Calculated properties

| Compound | Case | Theory | Remark | Result |
|---|---|---|---|---|
| Y in place of Hf paired with a vacancy of O at the 180° domain wall on (010) in polar orthorhombic (Pca21) Hf0.5Zr0.5O2 | with the tetragonal pattern reversed and the polar layers in register, which is locally Pbca, cations ordered in planes that alternate along c, charge +1, defect at (0, 0, 0) and (0.25, -0.25, -0.25) of the non-polar parent's cell, 3-fold O site, one defect per 53 Å² of wall, wall moving with oxygen crossing the cation plane | r²SCAN+rVV10 | not checked against measurements; the defect partly reverses its neighbours; the defect changes its form as the wall passes; a layer can be half reversed, so the wall's places are only nominal; the defect's form is only metastable; a lower path may be missing; a well on the path isn't counted; an upper bound; uncorrected for its images' field, which can attract the wall | Eb (wall step through the defect, easier direction) 1.234 eV; energy barrier for the DW to step through the point defect, hard direction of motion 1.241 eV; overall energy barrier for the domain wall to pass the defect, easier direction 1.304 eV; Ea for domain-wall motion past the defect (overall, hard direction) 1.440 eV |
| B in place of Ga at the 180° domain wall on (10-10) in wurtzite GaN | the zigzag inversion boundary IDB*, charge 0, one defect per 99 Å² of wall, wall moving held flat | LDA on r²SCAN+rVV10 geometries | not checked against measurements | Eb (wall step through the defect, easier direction) 3.236 eV; energy barrier for the DW to step through the point defect, hard direction of motion 3.252 eV; overall energy barrier for the domain wall to pass the defect, easier direction 3.636 eV; Ea for domain-wall motion past the defect (overall, hard direction) 3.636 eV; intrinsic domain-wall motion barrier (no defect) for the same wall area 3.459 eV |
| Y in place of Al at the 180° domain wall on (10-10) in wurtzite AlN | the zigzag inversion boundary IDB*, at +2% biaxial strain across the polar axis, charge 0, one defect per 93 Å² of wall, wall moving held flat | r²SCAN on r²SCAN+rVV10 geometries | not checked against measurements | Eb (wall step through the defect, easier direction) 2.591 eV; energy barrier for the DW to step through the point defect, hard direction of motion 2.789 eV; overall energy barrier for the domain wall to pass the defect, easier direction 2.682 eV; Ea for domain-wall motion past the defect (overall, hard direction) 2.789 eV; intrinsic domain-wall motion barrier (no defect) for the same wall area 2.541 eV |
| boron substituting for aluminum at the 180-degree domain wall on (21-30) in wurtzite AlN | an IDB* with a kink every 2½ cells, whose step moves those kinks, at -2% biaxial strain across the polar axis, charge 0, one defect per 81 Å² of wall | r²SCAN on r²SCAN+rVV10 geometries | not checked against measurements | Eb (wall step through the defect, easier direction) 0.836 eV; energy barrier for the DW to step through the point defect, hard direction of motion 0.840 eV; overall energy barrier for the domain wall to pass the defect, easier direction 1.556 eV; Ea for domain-wall motion past the defect (overall, hard direction) 1.556 eV; intrinsic domain-wall motion barrier (no defect) for the same wall area 1.248 eV |
| O in place of N at the 180° domain wall on (21-30) in wurtzite GaN | an IDB* with a kink every 2½ cells, whose step moves those kinks, charge +1, one defect per 87 Å² of wall | PBEsol on r²SCAN+rVV10 geometries | not checked against measurements; uncorrected for its images' field, which can attract the wall | Eb (wall step through the defect, easier direction) 0.925 eV; energy barrier for the DW to step through the point defect, hard direction of motion 0.926 eV; overall energy barrier for the domain wall to pass the defect, easier direction 1.285 eV; Ea for domain-wall motion past the defect (overall, hard direction) 1.314 eV |
| Sn-for-Ti substitution at the (100) 180° domain wall of tetragonal BaTiO3 | with a and b clamped to SrTiO3, charge 0, defect at (0.5, 0.5, 0.5) of the non-polar parent's cell, one defect per 65 Å² of wall, wall moving held flat | PBEsol on r²SCAN+rVV10 geometries | not checked against measurements; the defect partly reverses its neighbours | Eb (wall step through the defect, easier direction) 0.162 eV; energy barrier for the DW to step through the point defect, hard direction of motion 0.162 eV; overall energy barrier for the domain wall to pass the defect, easier direction 0.342 eV; Ea for domain-wall motion past the defect (overall, hard direction) 0.343 eV |
| Y in place of Zr paired with a vacancy of O at the 180° domain wall on (010) in polar orthorhombic (Pca21) ZrO2 | with the tetragonal pattern reversed and the polar layers in register, which is locally Pbca, charge +1, defect at (0, 0, 0) and (0.25, -0.25, -0.25) of the non-polar parent's cell, 3-fold O site, one defect per 54 Å² of wall, wall moving with oxygen crossing the cation plane | HSE06 on r²SCAN+rVV10 geometries | not checked against measurements; the defect partly reverses its neighbours; the defect changes its form as the wall passes; a layer can be half reversed, so the wall's places are only nominal; a lower path may be missing; uncorrected for its images' field, which can attract the wall | Eb (wall step through the defect, easier direction) 1.113 eV; energy barrier for the DW to step through the point defect, hard direction of motion 1.318 eV; overall energy barrier for the domain wall to pass the defect, easier direction 1.372 eV; Ea for domain-wall motion past the defect (overall, hard direction) 1.519 eV |
| hafnium substituting for aluminum at the 180-degree domain wall on (10-10) in wurtzite AlN | the zigzag inversion boundary IDB*, at -2% biaxial strain across the polar axis, charge +1, one defect per 92 Å² of wall, wall moving held flat | r²SCAN+rVV10 | not checked against measurements; uncorrected for its images' field, which can attract the wall | Eb (wall step through the defect, easier direction) 3.503 eV; energy barrier for the DW to step through the point defect, hard direction of motion 3.635 eV; overall energy barrier for the domain wall to pass the defect, easier direction 3.883 eV; Ea for domain-wall motion past the defect (overall, hard direction) 3.885 eV |
| an interstitial Li at the 180° domain wall on (010) in polar orthorhombic (Pca21) Hf0.5Zr0.5O2 | with the tetragonal pattern reversed and the polar layers in register, which is locally Pbca, cations ordered in planes that alternate along c, charge +1, defect at (0, 0, 0.5) of the non-polar parent's cell, one defect per 53 Å² of wall, wall moving with oxygen crossing the cation plane | r²SCAN+rVV10 | not checked against measurements; uncorrected for its images' field, which can attract the wall | Eb (wall step through the defect, easier direction) 0.781 eV; energy barrier for the DW to step through the point defect, hard direction of motion 0.808 eV; overall energy barrier for the domain wall to pass the defect, easier direction 0.888 eV; Ea for domain-wall motion past the defect (overall, hard direction) 0.888 eV |
| H in place of O at the 180° domain wall on (010) in polar orthorhombic (Pca21) Hf0.5Zr0.5O2 | with the tetragonal pattern reversed and the polar layers in register, which is locally Pbca, cations ordered in planes that alternate along c, charge +1, defect at (0.25, 0.25, 0.25) of the non-polar parent's cell, 4-fold O site, one defect per 53 Å² of wall, wall moving with oxygen crossing the cation plane | HSE06 on r²SCAN+rVV10 geometries | not checked against measurements; uncorrected for its images' field, which can attract the wall | Eb (wall step through the defect, easier direction) 1.019 eV; energy barrier for the DW to step through the point defect, hard direction of motion 1.054 eV; overall energy barrier for the domain wall to pass the defect, easier direction 1.077 eV; Ea for domain-wall motion past the defect (overall, hard direction) 1.085 eV |
| Zr in place of Al at the 180° domain wall on (21-30) in wurtzite AlN | an IDB* with a kink every 2½ cells, whose step moves those kinks, charge +1, one defect per 82 Å² of wall | PBEsol on r²SCAN+rVV10 geometries | not checked against measurements; uncorrected for its images' field, which can attract the wall | Eb (wall step through the defect, easier direction) 0.644 eV; energy barrier for the DW to step through the point defect, hard direction of motion 0.654 eV; overall energy barrier for the domain wall to pass the defect, easier direction 1.037 eV; Ea for domain-wall motion past the defect (overall, hard direction) 1.049 eV |
| La-doped 180° (010) domain wall (La on the Hf site) in the polar orthorhombic Pca2_1 phase of HfO2 | with the tetragonal pattern reversed and the polar layers in register, which is locally Pbca, charge -1, defect at (0, 0, 0) of the non-polar parent's cell, one defect per 53 Å² of wall, wall moving with oxygen staying in its cation tetrahedron | HSE06 on r²SCAN+rVV10 geometries | not checked against measurements; uncorrected for its images' field, which can attract the wall | Eb (wall step through the defect, easier direction) 1.765 eV; energy barrier for the DW to step through the point defect, hard direction of motion 1.836 eV; overall energy barrier for the domain wall to pass the defect, easier direction 2.127 eV; Ea for domain-wall motion past the defect (overall, hard direction) 2.197 eV |